DFT results

compound; space group; theory; calculated VBM–CBM gap [eV]
Be₅ZnO₆; Cm; HSE06@PBE; 6.00